Calculated properties

Task: estimate the r2SCAN+rVV10 on rev-vdW-DF2 geometries result for an ordered monolayer of the amine C8H19N (R-NH2 → RNH2*, R = octyl) on adsorbate-free Ni(111) surface (remark: not checked against measurements; a small difference, which magnifies errors).
Answer: differential reaction energy per molecule from 3.85 to 4.81 molecules/nm² (negative = favorable) -1.1 eV

Q: What does r2SCAN+rVV10 on rev-vdW-DF2 geometries give for an ordered monolayer of the phosphonic acid C11H25O4P (R-PO(OH)2 → RPO3H* + ½ H2, R = 11-hydroxyundecyl) on adsorbate-free Pt(111) surface (remark: not checked against measurements; a small difference, which magnifies errors)?
A: The differential reaction energy per molecule from 3.75 to 4.28 molecules/nm² (negative = favorable) is -1.7 eV.

Task: estimate the BEEF-vdW on rev-vdW-DF2 geometries result for an ordered monolayer of the thiol C18H38S (R-SH → RS* + ½ H2, R = octadecyl) on adsorbate-free Ta(110) surface (remark: not checked against measurements; a small difference, which magnifies errors).
Answer: differential reaction energy per molecule from 3.72 to 4.35 molecules/nm² (negative = favorable) -3.9 eV and differential reaction energy per molecule from 4.35 to 5.21 molecules/nm² (negative = favorable) -0.9 eV

Task: estimate the rev-vdW-DF2 result for an ordered monolayer of the aminosilane C10H17NSi (O-H* + R-SiMe2(NMe2) → O-SiMe2R* + HNMe2, R = phenyl) on OH-terminated 4H-SiC(0001), one OH per outermost Si atom (remark: not checked against measurements; on the hexagonally stacked one of this polytype's two terraces; a small difference, which magnifies errors; at one density or more, the reference surface relaxed to a lower form).
Answer: differential reaction energy per molecule from 2.04 to 2.44 molecules/nm² (negative = favorable) 2.3 eV